Relaxed structures from a DFT study of B on Ga's site at the threading screw (c-type) dislocation in GaN (P63mc)

They can include metastable forms and reference structures, such as a clean host or a free molecule. Learned potentials proposed many of the starting structures, and made any amorphous part.

The defect in the dipole's cell (BGa335N336, charge -2), relaxed in r2SCAN:
672
Lattice="17.5781 -19.2567 2.5678 20.6375 19.2567 -2.5087 0 0 10.3674" pbc="T T T"
N 16.965 10.538 -1.357
N 15.389 13.309 -1.426
N 23.317 10.563 -1.293
N 24.906 13.326 -1.279
N 20.147 10.544 -1.247
N 18.568 13.298 -1.203
N 21.737 13.317 -1.159
N 20.144 16.074 -0.951
N 23.311 16.087 -0.984
Ga 13.746 8.717 -0.943
Ga 26.513 8.733 -0.858
Ga 15.343 11.468 -0.829
Ga 15.335 5.958 -0.672
Ga 24.902 5.994 -0.653
Ga 16.934 8.709 -0.698
Ga 23.323 8.726 -0.654
Ga 24.928 11.473 -0.717
Ga 20.132 8.71 -0.6
Ga 18.541 11.45 -0.631
Ga 21.734 11.464 -0.594
Ga 16.949 14.192 -0.595
Ga 18.531 5.965 -0.516
Ga 21.723 5.972 -0.51
Ga 20.139 14.205 -0.464
Ga 23.331 14.216 -0.502
Ga 16.941 3.216 -0.336
Ga 20.13 3.222 -0.287
Ga 23.311 3.233 -0.35
Ga 18.539 16.951 -0.252
N 4.251 3.24 -0.248
Ga 21.72 16.96 -0.222
Ga 12.191 0.465 0.018
Ga 15.373 0.468 -0.014
Ga 18.553 0.468 -0.007
Ga 21.723 0.477 -0.007
N 7.493 3.234 0.054
N 9.261 0.391 0.234
Ga 2.637 2.285 0.241
N 32.886 3.267 0.156
Ga 5.829 2.289 0.354
Ga 34.484 2.258 0.446
Ga 13.821 -2.286 0.482
Ga 26.6 -2.24 0.47
N 9.048 5.957 0.485
N 31.242 5.956 0.563
Ga 24.994 -5.003 0.712
N 10.618 8.711 0.662
N 8.951 -3.151 0.789
Ga 31.295 2.334 0.788
N 10.732 3.221 0.799
N 29.585 3.233 0.789
N 29.659 8.723 0.781
N 7.437 -5.93 0.938
Ga 12.245 -5.03 0.92
Ga 10.635 -2.246 0.945
Ga 9.046 2.39 0.868
Ga 7.393 5.04 0.863
Ga 28.177 -4.959 1.045
Ga 32.895 5.028 0.964
N 12.215 5.952 0.954
N 28.061 5.968 0.992
N 13.789 8.704 1.013
N 31.398 -3.148 1.082
Ga 8.986 7.793 1.123
N 26.484 8.729 1.098
N 15.394 11.445 1.126
Ga 10.653 -7.779 1.169
N 24.906 11.491 1.239
N 5.825 -3.169 1.327
N 15.362 5.925 1.286
N 24.892 5.955 1.301
N 16.959 8.688 1.257
N 23.311 8.716 1.299
N 18.566 11.441 1.32
Ga 29.744 -7.755 1.393
Ga 9.069 -4.991 1.38
N 13.789 3.142 1.43
N 26.477 3.175 1.368
Ga 10.578 5.034 1.376
Ga 29.702 5.028 1.429
N 18.54 5.933 1.439
N 21.72 5.942 1.444
N 20.138 8.695 1.352
N 21.733 11.471 1.359
N 17.008 14.18 1.353
Ga 7.481 -7.777 1.523
N 34.564 -3.194 1.5
Ga 29.722 -2.211 1.469
Ga 12.159 7.8 1.51
N 20.159 14.224 1.489
N 23.325 14.246 1.452
Ga 31.334 -5.004 1.633
N 16.957 3.168 1.621
N 23.315 3.18 1.608
Ga 28.11 7.797 1.594
Ga 13.752 10.551 1.61
N 7.165 -0.375 1.67
N 28.209 0.366 1.665
N 20.135 3.179 1.669
Ga 26.526 10.557 1.741
N 18.585 16.985 1.696
N 21.741 16.998 1.73
Ga 5.885 -5.036 1.799
N 4.172 -0.393 1.813
N 32.869 -0.394 1.836
Ga 15.338 7.79 1.821
Ga 15.364 13.269 1.811
Ga 7.405 -2.255 1.899
N 1.033 -0.414 1.86
N 36.079 -0.42 1.909
N 15.399 0.396 1.941
N 18.568 0.418 1.947
N 21.748 0.424 1.946
N 24.95 0.411 1.904
Ga 28.126 2.298 1.906
Ga 13.742 5.035 1.855
Ga 26.518 5.044 1.857
Ga 24.927 7.802 1.871
Ga 16.946 10.531 1.874
Ga 23.338 10.55 1.937
Ga 24.939 13.31 1.949
N 29.497 -0.304 1.998
N 12.243 0.292 1.974
Ga 12.223 2.223 2.049
Ga 18.537 7.79 1.989
Ga 21.736 7.794 2.005
Ga 20.148 10.531 1.983
Ga 18.566 13.259 2.026
Ga 32.923 -2.316 2.093
Ga 16.939 5.044 2.087
Ga 23.33 5.048 2.09
Ga 21.748 13.292 2.071
Ga 4.261 -2.282 2.197
N 20.192 -2.331 2.236
N 2.622 2.348 2.197
Ga 20.135 5.048 2.157
Ga 23.34 16.051 2.242
N 15.415 -16.036 2.341
N 18.618 -16.027 2.266
N 17.004 -2.34 2.269
N 23.396 -2.331 2.286
Ga 8.806 0.349 2.309
Ga 15.37 2.29 2.309
Ga 24.933 2.299 2.279
N 5.806 2.38 2.304
Ga 20.153 16.033 2.274
N 13.831 -2.363 2.434
N 26.641 -2.378 2.436
Ga 18.551 2.299 2.386
Ga 21.741 2.303 2.382
N 34.445 2.327 2.403
N 17.002 -13.298 2.53
N 20.21 -13.288 2.516
N 18.605 -5.077 2.472
N 21.803 -5.071 2.498
N 18.604 -10.556 2.613
N 17.007 -7.819 2.635
N 20.206 -7.813 2.603
N 15.414 -5.086 2.587
Ga 2.605 0.458 2.597
Ga 5.72 0.475 2.59
N 13.803 -13.283 2.714
N 23.422 -13.289 2.682
N 15.405 -10.556 2.712
N 21.81 -10.55 2.672
N 23.408 -7.807 2.717
N 25.007 -5.063 2.666
Ga 13.837 -0.46 2.749
Ga 16.993 -0.456 2.689
Ga 26.567 -0.461 2.674
Ga 20.169 -0.45 2.681
Ga 23.36 -0.441 2.688
Ga 31.316 0.439 2.721
Ga 34.478 0.423 2.676
Ga 37.654 0.442 2.675
Ga 17.024 -16.983 2.823
N 13.812 -7.823 2.816
N 8.962 2.275 2.824
N 31.231 2.328 2.764
N 7.421 5.064 2.817
N 25.011 -10.553 2.887
N 12.233 -5.096 2.873
N 10.681 -2.423 2.905
N 32.839 5.023 2.921
N 12.203 -10.545 2.956
N 26.597 -7.812 2.972
N 28.207 -5.121 2.988
Ga 18.609 -3.206 2.962
Ga 21.798 -3.193 2.978
Ga 4.201 3.212 2.98
Ga 18.607 -14.228 3.076
Ga 21.793 -14.219 3.147
N 10.613 -7.779 3.127
Ga 15.438 -3.215 3.064
Ga 25.005 -3.166 3.115
Ga 10.713 -0.536 3.108
N 9.033 7.774 3.082
Ga 15.419 -14.241 3.168
Ga 20.201 -11.468 3.24
Ga 17.026 -5.967 3.202
Ga 20.208 -5.954 3.162
Ga 17.015 -11.482 3.258
Ga 18.613 -8.718 3.256
Ga 21.798 -8.705 3.302
Ga 23.396 -5.939 3.264
N 9.017 -4.996 3.341
Ga 7.376 3.186 3.267
N 10.624 4.978 3.338
Ga 13.833 -11.477 3.434
Ga 23.384 -11.463 3.386
Ga 15.431 -8.728 3.36
N 29.792 -7.792 3.352
Ga 13.853 -5.982 3.396
Ga 12.302 -3.245 3.371
N 29.902 -2.542 3.393
Ga 32.839 3.126 3.366
N 29.637 4.992 3.384
Ga 24.977 -8.706 3.497
N 7.44 -7.761 3.481
Ga 26.569 -5.953 3.526
N 12.203 7.76 3.469
N 28.071 7.779 3.549
Ga 12.24 -8.717 3.602
N 31.43 -5.071 3.588
Ga 28.134 -3.293 3.579
N 13.789 10.539 3.567
Ga 10.651 -11.481 3.739
Ga 10.659 -5.944 3.746
Ga 8.978 5.939 3.71
N 26.495 10.553 3.695
Ga 28.152 -8.695 3.82
N 5.856 -4.985 3.757
N 27.972 2.238 3.843
N 13.787 4.99 3.813
N 26.455 5.033 3.806
Ga 31.282 5.914 3.793
N 15.369 7.769 3.777
N 24.896 7.797 3.823
N 16.963 10.537 3.829
N 15.378 13.317 3.768
Ga 9.067 -8.707 3.935
N 7.439 -2.173 3.858
N 18.546 7.78 3.942
Ga 10.575 8.722 3.889
N 20.158 10.527 3.936
N 23.324 10.553 3.89
N 24.913 13.318 3.904
Ga 29.749 -5.941 3.957
Ga 9.085 -3.171 3.992
N 33.044 -2.343 4.016
N 12.232 2.18 3.994
Ga 10.56 3.148 3.992
Ga 29.661 3.139 4.026
N 16.953 5.015 4.042
N 23.297 5.032 4.042
N 21.727 7.784 3.957
Ga 29.704 8.698 4.01
N 18.602 13.253 3.978
N 21.75 13.307 4.024
Ga 29.599 -0.808 4.098
N 20.126 5.028 4.11
N 17.156 15.941 4.079
Ga 7.485 -5.94 4.166
N 4.272 -2.235 4.152
N 24.859 2.269 4.227
Ga 12.149 5.946 4.181
Ga 28.107 5.94 4.217
Ga 13.743 8.718 4.24
N 20.193 16.061 4.227
N 23.329 16.083 4.198
N 15.367 2.248 4.263
N 18.538 2.265 4.34
N 21.704 2.275 4.335
Ga 26.524 8.711 4.326
Ga 31.374 -3.27 4.368
Ga 15.335 11.472 4.353
N 2.655 0.5 4.549
N 5.854 0.538 4.522
Ga 15.334 5.958 4.512
Ga 24.918 5.971 4.529
Ga 16.932 8.708 4.486
Ga 23.331 8.715 4.528
Ga 24.934 11.464 4.467
Ga 5.908 -3.182 4.552
N 26.296 -0.561 4.588
N 16.952 -0.496 4.643
N 20.119 -0.489 4.632
N 23.253 -0.49 4.632
N 34.524 0.476 4.614
N 37.687 0.483 4.628
Ga 26.507 3.222 4.607
Ga 20.138 8.699 4.584
Ga 18.554 11.422 4.556
Ga 21.741 11.455 4.589
Ga 16.989 14.12 4.589
Ga 34.568 -3.278 4.695
N 13.761 -0.512 4.705
N 31.263 0.144 4.656
Ga 13.732 3.206 4.652
Ga 18.53 5.964 4.668
Ga 21.728 5.966 4.675
Ga 20.153 14.194 4.716
Ga 23.339 14.212 4.681
N 17.007 -16.924 4.781
Ga 16.939 3.216 4.848
Ga 23.316 3.228 4.838
N 18.573 -3.237 4.917
N 21.76 -3.234 4.932
Ga 7.507 -0.404 4.908
N 4.247 3.241 4.937
Ga 20.129 3.223 4.897
Ga 18.61 16.942 4.929
N 18.602 -14.183 5.031
N 15.377 -3.241 5.021
Ga 32.977 -0.612 5.01
Ga 4.264 -0.451 5.047
Ga 27.907 0.402 5.012
Ga 21.747 16.959 4.962
N 15.4 -14.202 5.125
N 21.8 -14.169 5.101
N 20.197 -5.974 5.116
N 24.935 -3.233 5.068
Ga 1.065 -0.466 5.088
N 10.459 -0.406 5.088
Ga 24.843 0.481 5.142
N 17.001 -11.458 5.212
N 20.204 -11.445 5.194
N 18.602 -8.715 5.21
N 16.994 -5.98 5.157
N 23.402 -5.974 5.219
Ga 36.091 -0.485 5.15
Ga 12.189 0.464 5.202
Ga 15.369 0.468 5.169
Ga 18.544 0.469 5.175
Ga 21.705 0.477 5.173
N 7.491 3.237 5.238
N 23.408 -11.451 5.341
N 15.398 -8.723 5.315
N 21.808 -8.711 5.256
N 12.161 -3.215 5.335
N 32.691 3.068 5.342
N 13.798 -11.472 5.391
N 13.791 -5.977 5.353
N 28.057 -3.272 5.431
N 9.261 0.393 5.418
Ga 2.629 2.286 5.424
Ga 18.597 -16.06 5.495
N 25.009 -8.727 5.454
N 26.602 -5.993 5.481
Ga 16.993 -2.289 5.498
Ga 20.172 -2.284 5.465
Ga 23.347 -2.27 5.514
Ga 5.827 2.291 5.538
Ga 15.403 -16.086 5.58
N 12.198 -8.721 5.559
Ga 34.408 2.224 5.62
Ga 20.19 -13.301 5.745
N 10.606 -11.489 5.697
N 10.592 -5.948 5.706
Ga 18.603 -5.043 5.702
Ga 21.792 -5.033 5.726
Ga 13.818 -2.288 5.666
Ga 26.533 -2.269 5.698
N 31.217 5.928 5.745
N 9.049 5.962 5.67
Ga 17.002 -13.32 5.759
Ga 18.601 -10.554 5.843
N 28.206 -8.717 5.779
Ga 20.2 -7.793 5.833
Ga 15.421 -5.048 5.817
N 10.62 8.725 5.847
Ga 23.375 -13.298 5.91
Ga 15.416 -10.568 5.943
Ga 21.791 -10.543 5.901
N 9.024 -8.715 5.891
Ga 17.013 -7.804 5.866
Ga 23.39 -7.783 5.946
N 29.806 -5.921 5.919
Ga 24.983 -5.014 5.884
Ga 13.821 -13.337 5.95
Ga 13.83 -7.807 6.046
N 8.952 -3.154 5.972
N 29.599 3.11 5.982
N 10.731 3.224 5.982
Ga 7.393 5.043 6.046
N 29.661 8.714 5.965
Ga 24.977 -10.547 6.118
N 7.439 -5.937 6.122
Ga 12.243 -5.033 6.105
Ga 10.635 -2.248 6.129
Ga 31.089 1.855 6.133
Ga 9.046 2.393 6.052
Ga 32.824 4.915 6.111
N 12.214 5.958 6.138
Ga 12.234 -10.568 6.183
Ga 26.565 -7.775 6.208
Ga 28.139 -4.947 6.248
N 28.066 5.943 6.166
N 13.787 8.717 6.197
N 31.539 -3.094 6.306
Ga 8.989 7.8 6.307
N 26.489 8.723 6.28
N 15.386 11.47 6.309
Ga 10.652 -7.786 6.353
N 16.955 8.698 6.44
N 24.907 11.489 6.422
N 5.832 -3.172 6.51
N 15.359 5.931 6.469
N 24.878 5.974 6.482
N 20.133 8.701 6.537
N 23.306 8.724 6.481
N 18.56 11.452 6.509
N 21.73 11.474 6.542
N 16.997 14.213 6.545
Ga 29.742 -7.745 6.572
Ga 9.069 -4.994 6.563
N 13.787 3.144 6.613
N 26.437 3.23 6.555
Ga 29.7 4.949 6.583
Ga 10.578 5.038 6.56
N 18.535 5.939 6.622
N 21.712 5.95 6.628
N 23.324 14.246 6.636
Ga 7.484 -7.785 6.707
Ga 12.159 7.807 6.694
N 20.155 14.226 6.671
Ga 31.315 -4.948 6.816
N 16.951 3.171 6.805
N 23.292 3.194 6.791
Ga 28.116 7.778 6.77
Ga 13.748 10.567 6.794
N 33.087 -0.658 6.903
N 7.167 -0.376 6.853
N 27.837 0.445 6.865
N 20.124 3.184 6.852
Ga 26.528 10.553 6.922
N 18.595 16.985 6.882
N 21.744 16.997 6.916
Ga 5.888 -5.04 6.982
Ga 30.923 -1.351 6.985
N 1.046 -0.415 7.044
N 4.177 -0.394 6.997
Ga 13.741 5.038 7.039
Ga 26.504 5.066 7.037
Ga 15.335 7.797 7.005
Ga 15.354 13.297 6.988
Ga 7.409 -2.257 7.082
N 36.106 -0.423 7.107
N 15.393 0.397 7.125
N 18.55 0.419 7.13
N 21.702 0.427 7.128
N 24.824 0.422 7.092
Ga 28.044 2.248 7.098
Ga 24.922 7.812 7.053
Ga 16.938 10.542 7.057
Ga 23.335 10.555 7.12
Ga 24.939 13.309 7.132
N 12.241 0.293 7.158
Ga 12.221 2.224 7.233
Ga 18.533 7.796 7.172
Ga 21.732 7.8 7.188
Ga 20.142 10.539 7.169
Ga 18.555 13.276 7.213
Ga 33.217 -2.451 7.327
Ga 16.936 5.047 7.271
Ga 20.13 5.052 7.34
Ga 23.324 5.058 7.272
Ga 21.745 13.294 7.254
Ga 4.271 -2.283 7.38
N 20.182 -2.333 7.422
N 30.665 0.455 7.449
Ga 24.914 2.308 7.441
N 2.623 2.35 7.38
Ga 23.342 16.05 7.428
N 15.37 -16.055 7.539
N 18.603 -16.031 7.451
N 16.999 -2.342 7.454
N 23.379 -2.33 7.477
Ga 8.807 0.35 7.491
Ga 15.367 2.291 7.493
N 5.807 2.381 7.488
Ga 20.158 16.032 7.463
N 13.828 -2.364 7.618
Ga 18.545 2.3 7.569
Ga 21.728 2.306 7.563
N 34.408 2.319 7.591
N 16.986 -13.308 7.715
N 20.205 -13.29 7.7
N 18.601 -5.081 7.657
N 21.801 -5.074 7.682
N 26.62 -2.322 7.682
N 18.599 -10.561 7.798
N 17.001 -7.827 7.82
N 20.205 -7.816 7.787
N 15.411 -5.089 7.771
N 25.009 -5.051 7.845
Ga 26.479 -0.401 7.829
Ga 34.427 0.376 7.842
Ga 2.612 0.46 7.78
Ga 5.724 0.475 7.773
N 13.758 -13.342 7.904
N 23.422 -13.284 7.867
N 15.389 -10.577 7.897
N 21.81 -10.549 7.856
N 23.411 -7.802 7.902
Ga 13.834 -0.461 7.933
Ga 16.984 -0.457 7.874
Ga 20.145 -0.451 7.866
Ga 23.3 -0.44 7.874
Ga 37.666 0.445 7.857
Ga 17.002 -16.988 8.005
N 13.808 -7.83 8
N 8.963 2.276 8.008
N 7.423 5.066 8
N 12.193 -10.561 8.139
N 25.017 -10.537 8.075
N 12.231 -5.098 8.057
Ga 18.604 -3.21 8.147
N 10.68 -2.424 8.09
N 32.853 5.111 8.063
N 26.615 -7.765 8.167
N 28.243 -4.966 8.225
Ga 15.436 -3.218 8.248
Ga 21.792 -3.197 8.162
Ga 4.202 3.214 8.163
Ga 18.6 -14.23 8.259
Ga 21.792 -14.217 8.331
N 10.612 -7.784 8.31
Ga 20.207 -5.957 8.345
Ga 25.007 -3.163 8.292
Ga 10.712 -0.537 8.293
N 31.17 2.635 8.292
N 9.035 7.778 8.265
Ga 15.399 -14.257 8.355
Ga 17.008 -11.489 8.442
Ga 20.2 -11.469 8.424
Ga 18.611 -8.722 8.44
Ga 17.023 -5.973 8.386
Ga 23.403 -5.935 8.444
Ga 15.424 -8.741 8.542
Ga 21.801 -8.704 8.486
N 29.791 -7.759 8.531
N 9.016 -4.998 8.524
B 31.18 1.217 8.537
Ga 7.376 3.188 8.451
N 10.624 4.979 8.522
N 29.599 5.117 8.538
Ga 13.812 -11.512 8.613
Ga 23.388 -11.455 8.57
Ga 13.851 -5.988 8.579
Ga 12.3 -3.248 8.555
Ga 28.316 -3.054 8.615
N 30.073 -2.177 8.569
Ga 32.903 3.268 8.567
Ga 24.991 -8.682 8.68
N 7.44 -7.764 8.664
Ga 26.598 -5.882 8.695
N 12.203 7.763 8.653
N 28.057 7.822 8.727
Ga 12.237 -8.728 8.785
N 31.42 -5.003 8.766
N 13.794 10.539 8.75
Ga 10.645 -11.506 8.924
Ga 10.658 -5.947 8.929
N 5.856 -4.987 8.941
Ga 8.979 5.941 8.894
N 26.489 10.57 8.878
Ga 28.158 -8.677 9.001
N 7.439 -2.174 9.041
N 27.953 2.349 9.05
N 13.788 4.991 8.997
N 26.442 5.078 8.995
Ga 31.281 5.949 8.965
N 15.371 7.769 8.961
N 24.887 7.815 9.007
Ga 9.066 -8.714 9.118
Ga 29.755 -5.905 9.133
N 18.546 7.781 9.125
N 21.721 7.792 9.141
Ga 10.575 8.724 9.073
Ga 9.084 -3.173 9.177
N 12.233 2.181 9.177
Ga 10.561 3.149 9.176
Ga 29.584 3.329 9.225
N 16.954 5.015 9.225
N 23.292 5.041 9.226
Ga 29.701 8.716 9.19
Ga 7.485 -5.942 9.349
N 33.068 -2.255 9.277
N 4.273 -2.236 9.336
Ga 29.832 -0.448 9.317
N 20.125 5.028 9.294
N 15.369 2.248 9.447
N 24.855 2.286 9.401
Ga 12.15 5.947 9.365
Ga 28.083 6.002 9.401
Ga 31.411 -3.207 9.521
N 18.54 2.264 9.524
N 21.706 2.273 9.518
Ga 5.908 -3.183 9.736
N 2.658 0.5 9.733
N 5.856 0.536 9.705
N 16.959 -0.494 9.829
N 20.134 -0.488 9.82
N 23.289 -0.484 9.829
N 26.402 -0.468 9.81
N 34.525 0.489 9.819
N 37.695 0.489 9.812
Ga 13.734 3.207 9.836
Ga 26.465 3.277 9.78
Ga 34.575 -3.241 9.93
N 13.764 -0.511 9.889
N 31.408 0.676 9.894
N 17.006 -16.922 9.962
Ga 27.971 0.582 10.039
N 18.585 -3.234 10.102
N 21.79 -3.229 10.118
Ga 7.508 -0.406 10.092
N 18.604 -14.18 10.214
N 15.383 -3.239 10.205
Ga 4.266 -0.452 10.23
Ga 32.915 -0.455 10.234
N 15.4 -14.201 10.311
N 21.802 -14.166 10.285
N 17 -5.975 10.34
N 20.205 -5.97 10.3
N 25.011 -3.216 10.25
Ga 1.069 -0.466 10.272
Ga 36.099 -0.48 10.316
N 10.46 -0.406 10.273
Ga 24.873 0.503 10.314
N 17.004 -11.456 10.396
N 20.208 -11.442 10.377
N 18.606 -8.712 10.393
N 21.815 -8.704 10.44
N 23.42 -5.961 10.402
N 23.413 -11.443 10.524
N 15.404 -8.713 10.496
N 13.794 -5.972 10.536
N 12.163 -3.212 10.518
N 13.808 -11.443 10.567
N 25.023 -8.706 10.636
Ga 20.188 -2.284 10.648
Ga 15.397 -16.095 10.749
Ga 18.597 -16.057 10.677
N 12.201 -8.709 10.741
N 26.637 -5.937 10.654
N 28.322 -3.127 10.655
Ga 17 -2.288 10.682
Ga 23.385 -2.269 10.697
Ga 17.005 -13.319 10.942
Ga 20.192 -13.298 10.929
N 10.609 -11.458 10.881
N 10.593 -5.942 10.889
Ga 18.609 -5.04 10.885
Ga 21.801 -5.03 10.911
Ga 18.605 -10.552 11.026
N 28.21 -8.712 10.96
Ga 17.018 -7.798 11.049
Ga 20.205 -7.79 11.016
Ga 15.424 -5.045 11
Ga 13.836 -13.297 11.119
Ga 23.377 -13.294 11.093
Ga 15.425 -10.554 11.124
Ga 21.794 -10.539 11.085
N 9.023 -8.701 11.074
Ga 23.396 -7.776 11.131
N 29.826 -5.94 11.088
Ga 13.834 -7.8 11.229
Ga 24.983 -10.536 11.299
Ga 12.24 -10.552 11.365
Ga 26.579 -7.753 11.386
